First-principles data

Task: estimate the ωB97X-D3(BJ) result for the reactant complex of the gas-phase abstraction Ir(acac)(CO)2 + O → Ir(CH3C(O)CHC(CH2)O)(CO)2 + OH (triplet; acac: acetylacetonate).
Answer: entropy at 298 K and 1 bar relative to the separated reactants -117.1 J/(mol K), Ir-O distance (additional bond between the two reactants) 2.06 Å, Ir-O Mayer bond order (additional bond between the two reactants) 0.76, total Hirshfeld charge on the first reactant's atoms 0.29 e and net spin population on the first reactant's atoms 0.78

Q: What does r2SCAN+rVV10 give for the etch step (*O)SiF3 + HF(g) + NH3(g) → *OH + NH3(g) + SiF4(g) (HF breaking the last Si-O back bond, with NH3 as the proton's relay; once the site has reacted with 2 HF) on amorphous SiO2 with 1.4 free OH per nm² (at the Si that starts bonded to F at 1.56, F at 1.57, F at 1.58 and O at 1.59 Å, whose 1.59 Å bond breaks, 1.45 nm² cell) (remark: one patch of a glass that a learned potential made; one site of one small amorphous model; the surface is metastable, as it has a lower form)?
A: The change in the cell's outward dipole (after the step, with any gaseous product gone, from the surface before the step) is 0.28 e Å.

Task: estimate the LAK on r2SCAN geometries result for 4H-SiC (P63mc) doped with 7.6×10²⁰ cm⁻³ V (1.56% of the Si sublattice) (ordered neutral k-site dopants, 4 C neighbors, undoped-host lattice (r2SCAN), site sym. m, w/o SOC) (remark: not checked against measurements; another form is close in energy, and other methods may prefer it; other states lie between the host-like edges).
Answer: calculated change in the band gap on doping (between the host-like band edges) 0.009 eV

Task: estimate the rev-vdW-DF2 on r2SCAN+rVV10 geometries result for the reaction La-O + H2 → La-H + H-O of one molecule with one La-O bond in amorphous LaAlO3 (at one 2.64 Å bond picked as typical, with the attacked La bonded to 7 O, and the leaving O to 2 Al and 1 La at angles of 92° and 113° to the bond) (remark: not checked against measurements; a learned potential made the glass; other bonds change too; the search is unsure in glasses with a metal).
Answer: energy of the molecule beside the bond before it reacts (relative to the free gas and the empty glass) 0.18 eV

Q: What does rev-vdW-DF2//r2SCAN+rVV10 give for a neutral Al atom on Si's site in bare Si(001)-(2×1) surface, biaxial strain +1.5% (surface cell area 2.44 nm²) (remark: r2SCAN+rVV10 missed its lab check; a bare dimer is flat rather than buckled in some state; may include the trapping of the dopant's carrier; on this stretched face a flat dimer may be lower)?
A: The segregation energy from the ninth atomic layer to the top atomic layer (negative if favourable) is -1.08 eV, the segregation energy from the ninth atomic layer to the second atomic layer (negative if favourable) is -0.59 eV, the segregation energy from the ninth atomic layer to the third atomic layer (between the dimer rows) (negative if favourable) is -0.32 eV, the segregation energy from the ninth atomic layer to the third atomic layer (under a dimer row) (negative if favourable) is -0.66 eV, the segregation energy from the ninth atomic layer to the fourth atomic layer (between the dimer rows) (negative if favourable) is -0.26 eV and the segregation energy from the ninth atomic layer to the sixth atomic layer (negative if favourable) is -0.05 eV.

Q: What does r²SCAN give for the Y-Hf pair (Y_{La}–Hf_{La}) in A-type La2O3 (charge-state-specific ground-state geometry) (remark: not checked against measurements)?
A: The relaxation volume (charge +1, Fermi level at the valence band top) is -9.9 Å³, the relaxation volume (charge +1, Fermi level at the conduction band bottom) is -9.6 Å³, the slope of the formation energy with tensile biaxial strain in the (001) plane (charge +1, Fermi level at the valence band top) is 240 meV/%, the slope of the formation energy with tensile strain under uniaxial stress along [100] (charge +1, Fermi level at the valence band top, minimum over orientations) is 41 meV/% and the slope of the formation energy with tensile strain under uniaxial stress along [100] (charge +1, Fermi level at the valence band top, maximum over orientations) is 51 meV/%.

Q: What does r2SCAN+rVV10 give for the reaction Si-O + CH3OH → Si-OCH3 + H-O of one molecule with one Si-O bond in silicon oxycarbide (amorphous, 9 at% C, 0 at% H, model formula Si42C10O64) (molecule-free structure, typical 1.66 Å bond, attacked Si 3×O + 1×C, leaving O 2×Si at 129° to the bond) (remark: the glass is a bond-switching model)?
A: The Bader charge of the attacked Si is 3.14 e and the Bader charge of the leaving O is -1.63 e.

Task: estimate the HSE06 on r2SCAN geometries result for an O atom (bonded to 1 In and 3 Zn; 2.80 Å from the defect) at an O vacancy holding one H (charge +1; as H on metal; the missing O was bonded to 2 In and 1 Zn; nearest metals Zn at 2.0 Å, In at 2.1 Å, In at 2.5 Å, Zn at 2.8 Å and Zn at 3.2 Å) in amorphous InZnO_x (In/Zn = 1/5) (remark: such values missed their lab check; a learned potential made the glass).
Answer: quadrupole coupling C_Q of ¹⁷O 4.32 MHz

Q: What does r²SCAN give for substitutional Ru on Si sites at the (101) twin boundary of C54-TiSi2 (Si replaced by the solute 2.0 Å from the plane of the boundary, one solute every 0.80 nm², axes a, b, c in order of increasing length) (remark: not checked against measurements)?
A: The segregation energy from a substitutional site in bulk TiSi2 (negative if bound) is -0.73 eV.

Task: estimate the r2SCAN+rVV10 result for Nb5 cluster adsorbed on monolayer MoTe2 (lowest-energy isomer identified, without surface reaction) (remark: this method missed its lab check).
Answer: energy per atom relative to the bulk metal 2.54 eV and binding energy per atom against free atoms (positive if bound) 4.22 eV

Q: What does RPBE on r2SCAN+rVV10 geometries give for a shorted capacitor of polar (Pca21) HfO2 (001) between W(110) electrodes (8 cation planes thick, bcc W strained to fit the film, abrupt single-domain model, polarization counted from cubic fluorite, with 1/2 O added and 1/2 H added for each outermost cation at its top interface, polarized away from the top interface) (remark: not checked against measurements)?
A: The shift of the top interface's electron barrier from the stoichiometric interface's is 0.15 eV.

Q: What does PBEsol + non-self-consistent spin-orbit coupling on rescaled r2SCAN geometries give for a self-supporting film (orientation (0001), thickness 1.3 nm) of hexagonal TaN (P-6m2, hexagonal) (9-atomic-layer slab, Ta termination on both surfaces, ordered H overlayer adsorbed on the upper one at a coverage of 6.7 atoms/nm², 300 K, current ∥ [1-100]) (remark: not checked against measurements; a slightly lower magnetic state may exist)?
A: The ballistic conductance per width (Fermi level shifted by -0.2 eV) is 5.88 G₀/nm, the ballistic conductance per width (Fermi level shifted by -0.1 eV) is 5.38 G₀/nm, the ballistic conductance per width (Fermi level shifted by +0.1 eV) is 4.52 G₀/nm and the ballistic conductance per width (Fermi level shifted by +0.2 eV) is 4.44 G₀/nm.

Q: What does HSE06 on r2SCAN geometries give for a Zn atom (neighbours O at 1.95, 1.98 and 2.08 Å; H at 1.76 Å; nearest metal Zn at 2.82 Å; 1.76 Å from the defect) at an O vacancy holding one H (charge 0; as H on metal; the missing O was bonded to 1 Ga and 3 Zn; nearest metals Zn at 1.8 Å, Zn at 2.0 Å, Ga at 2.2 Å, Zn at 2.5 Å and Zn at 3.2 Å) in amorphous oxide with a metal composition of In:Ga:Zn = 1:3:6 (remark: not checked against measurements; a learned potential made the glass; the isotropic part lacks core polarization; this form is never the stable one in HSE06)?
A: The isotropic ⁶⁷Zn hyperfine coupling is 20.9 MHz, the principal ⁶⁷Zn hyperfine value (smallest in size) is 19.2 MHz, the principal ⁶⁷Zn hyperfine value (middle in size) is 19.6 MHz and the principal ⁶⁷Zn hyperfine value (largest in size) is 24.1 MHz.

Task: estimate the r2SCAN+rVV10//rev-vdW-DF2 result for Rh(EtCp)(CO)2 adsorbed on Rh(111) precovered with 10.2 O per nm² (1.57 nm² cell) (remark: the same calculation in rev-vdW-DF2 missed its lab check on clean surfaces; the slab's lower magnetic state isn't used).
Answer: adsorption energy (negative if bound) -3.16 eV

Q: What does r²SCAN give for a Ta-on-Al substitution in cubic InAl3As4 (P-43m, cubic) (ordered alloy) (remark: the spin is unsure)?
A: The unpaired electrons (charge +2) is 0.0, the unpaired electrons (charge +1) is 1, the unpaired electrons (charge 0) is 2, the local moment on the Ta atom (charge +1, in its PAW sphere) is 0.69 μB and the local moment on the Ta atom (charge 0, in its PAW sphere) is 1.22 μB.

Q: What does PBEsol ΔSCF on r2SCAN+rVV10 geometries give for a surface In atom (bonded to 6 O; 1.7 Å below the adsorbate-free surface's top heavy atom) beside reacted acetylacetone (enol) (split into C5H7O2 (on In) and H (on O)) on hydroxylated bixbyite In2O3(111), with 3.4 bridging OH per nm² (coverage 0.56 per nm²) (remark: its calibration, in a metal, may not carry over; other products may be lower)?
A: The core-level In 3d5/2 binding energy (from the vacuum level of the adsorbate-free surface, calibrated to one measured line) is 448.46 eV.